r2SCAN+rVV10 with HSE06 band edges predicts that Te vacancy in MgCdTe2 in R3m (site 3a at 0 0 0.88) has a transition level above valence band (+2/0) of 1.05 eV, a transition level below conduction band (+2/0) of 1.17 eV, a transition level above valence band (0/-1) of 1.75 eV, a transition level below conduction band (0/-1) of 0.47 eV, a transition level above valence band (-1/-2) of 1.89 eV and a transition level below conduction band (-1/-2) of 0.33 eV.
r2SCAN predicts that the (100) face of BaCuV$_{2}$O$_{7}$ in Pnma (terminated by O over O and V, from the bulk band edges) has an electron affinity of 6.91 eV.
r2SCAN+rVV10 with HSE06 band edges gives N on Se's site in Cs2Ac2ZrSe6 in C2/m (site 4i at 0.23 0 0.31) a zero phonon line (electron capture at charge 0) of 1.95 eV, a relaxation energy (electron capture at charge 0) of 0.82 eV, a mean phonon energy (electron capture at charge 0) of 17 meV, a lower bound on the Huang Rhys factor (electron capture at charge 0) of 47.2, a classical barrier to nonradiative capture (electron capture at charge 0) of 0.38 eV and an emission peak if radiative (electron capture at charge 0) of 1.13 eV.
HSE06 predicts that a Te$_{\mathrm{Si}}$-Ge$_{\mathrm{Si}}$ pair in diamond cubic elemental silicon has a binding energy (positive if they attract) (Fermi level at the valence band's top) of 0.07 eV, a binding energy (positive if they attract) (Fermi level at mid-gap) of 0.07 eV, a binding energy (positive if they attract) (Fermi level at the conduction band's bottom) of 0.04 eV and a binding energy (positive if they attract) (between neutral defects) of 0.04 eV.
r2SCAN with HSE06 band edges predicts that the point defect Va$_{\mathrm{Rb}}$ in Rb$_{2}$SbB$_{3}$O$_{8}$ in P2$_{1}$/c (crystallographic site 4e, x/a = 0.25, y/b = 0.1, z/c = 0.02) (remark: further charges may be stable) has a unpaired electrons (charge 0) of 1 and a unpaired electrons (charge -1) of 0.00.
r2SCAN predicts that the (120) face of wurtzite-stannite Cu$_{2}$MgSiS$_{4}$ (terminated by CuS over Mg, S and S) has a surface energy of 0.36 J/m².
r2SCAN with HSE06 band edges gives the point defect F$_{\mathrm{Se}}$ in YCuSe$_{2}$ in P2/m (Wyckoff position 2n (0.26, 0.5, 0.17)) a transition level above valence band (+1/0) of 1.58 eV and a transition level below conduction band (+1/0) of 0.02 eV.
r2SCAN gives the (101) face of yttrium chromate(V) in I4$_{1}$/amd (terminated by Y over 2 O) an outer atoms move out from slab middle (Y) of -0.40 Å.
r2SCAN+rVV10 predicts that a randomly substituted solid solution of Cu$_{2}$ZnSi$_{0.083}$Ge$_{0.917}$Te$_{4}$ in I-42m has a formation energy of -0.20 eV per atom.
r2SCAN predicts that the neutral point defect Va$_{\mathrm{V}}$ in zircon gadolinium orthovanadate (V-rich) has a unrelaxed formation energy of 17.49 eV and a change of net moment of 1 μB.
r2SCAN+rVV10 with HSE06 band edges predicts that gallium sesquitelluride in Cc has a p type limit above valence band of -0.25 eV and a n type limit below conduction band of 0.18 eV.
r2SCAN predicts that the (001) face of CuAl in Pmma (terminated by Al over Cu) has a work function of 4.40 eV.
HSE06 predicts that a H$_{\mathrm{i}}$-H$_{\mathrm{i}}$ pair in zincblende aluminium arsenide has a binding energy (positive if they attract) (H_i(-1) + H_i(+1) → H_i–H_i(0)) of 1.98 eV.
HSE06 gives the (110) face of MgZnSi$_{2}$P$_{4}$ in I-4 (terminated by P over MgSi, from the bulk band edges) an ionization potential of 5.69 eV.
r2SCAN with HSE06 band edges predicts that the point defect Sc$_{\mathrm{Mg}}$ in Mg$_{3}$Al$_{2}$Si$_{3}$O$_{12}$ in Ia-3d has a transition level above valence band (+1/0) of 5.93 eV and a transition level below conduction band (+1/0) of 1.12 eV.
r2SCAN+rVV10 predicts that BiCuO2 in P21/m has a layer electron affinity of 2.51 eV, a layer thickness between outermost nuclei of 3.55 Å, a layer spacing in the crystal of 5.86 Å and a shortest contact between layers of 2.71 Å.
HSE06 gives the (011) face of gunningite (ZnSO$_{4}$·H$_{2}$O) (terminated by O over 2 O, from the bulk band edges) an electron affinity of 2.39 eV.
r2SCAN with HSE06 band edges predicts that Cl on O's site in GaAl3O6 in R-3 (site 18f at 0.0 0.31 0.13) has a transition level above valence band (+1/0) of 5.84 eV and a transition level below conduction band (+1/0) of 1.04 eV.
r2SCAN+U gives Co3Sb4O6F6 in R3 a nearest neighbours (Sb–O) of 1.99 Å and a nearest neighbours (Co–F) of 2.04 Å.
r2SCAN+rVV10 gives the (101) face of BaMgBiF in P4/nmm (terminated by Ba over MgF) a filled surface states above valence top of 0.19 eV and a tensile surface stress averaged over directions of 0.1 N/m.
HSE06 gives the (112) face of tetragonal Rb$_{2}$KScF$_{6}$ (terminated by 2 F over F, from the bulk band edges) an electron affinity of 0.65 eV.
r2SCAN with HSE06 band edges gives the point defect O$_{\mathrm{i}}$ in Ca$_{2}$Ti$_{3}$O$_{8}$ in C2/m (under the most favorable growth conditions for the defect) (remark: further charges may be stable) a formation energy with Fermi level in mid gap of 2.11 eV.
HSE06 gives a H$_{\mathrm{i}}$-C$_{\mathrm{Si}}$ pair in alpha-quartz silicon(IV) oxide in P3$_{2}$21 a metastable transition level above valence band (+1/0) of 5.07 eV, a metastable transition level below conduction band (+1/0) of 2.71 eV, a metastable transition level above valence band (0/-1) of 4.83 eV and a metastable transition level below conduction band (0/-1) of 2.95 eV.
r2SCAN+rVV10 with HSE06 band edges gives the point defect Sb$_{\mathrm{Te}}$ in InGeTe$_{3}$ in P-31m (remark: further charges may be stable) an emission width at 300 K (electron capture at charge 0) of 0.19 eV.